Simulation summary

r2SCAN meta-GGA gives the (101) surface plane of cadmium zinc phosphide CdZnP4 (C2221) a work function of 4.98 eV.
r2SCAN+rVV10 predicts that the (001) surface plane of lithium thorium antimonide LiThSb2 (I4/mmm) has a work function of 1.87 eV.
r2SCAN meta-GGA predicts that the (111) surface of WOs2Al3Ge2 (P4/mmm) has a work function of 4.66 eV.
r2SCAN+rVV10 gives the (10-10) surface of Sc2SbTe (P63/mmc) a work function of 3.93 eV.
r2SCAN meta-GGA gives the (100) surface plane of B20 cobalt monosilicide (non-spin-polarized) a work function of 4.56 eV. When CoSi (P213) is measured, the work function is 4.87 eV (polycrystal).
DFT (PBEsol) predicts that the (112) surface of HfTiPt4Zn2 (P4/mmm) has a work function of 4.55 eV.
r2SCAN meta-GGA gives the (001) surface plane of Y3SiSe2 (Immm) a work function of 2.92 eV.
r2SCAN meta-GGA gives the (111) surface plane of TiZn2In intermetallic (P4/mmm) a work function of 4.27 eV.
r2SCAN meta-GGA gives the (101) surface plane of Fe3Ni intermetallic (P4/mmm) a work function of 4.37 eV.
r2SCAN meta-GGA gives the (0001) surface of Zr2BSe (R-3m) a work function of 4.88 eV.
DFT-LDA gives the (105) surface of BaPt2B2 (I4/mmm) a work function of 3.21 eV.
DFT (PBEsol) predicts that the (10-18) surface of V4N5 (P63/mmc) has a work function of 4.14 eV.
r2SCAN meta-GGA gives the (001) surface plane of barium lanthanum palladium oxide BaLaPd2O4 (P4/mmm) a work function of 1.18 eV.
r2SCAN meta-GGA gives the (010) surface plane of Ta3B3N (Cmcm) a work function of 2.47 eV.
r2SCAN meta-GGA predicts that the (310) surface plane of titanium vanadium carbide Ti4VC5 (I4/m) has a work function of 4.24 eV.
r2SCAN meta-GGA gives the (111) surface plane of iron trialuminide (FeAl3) (P42/mnm) (non-spin-polarized) a work function of 4.24 eV.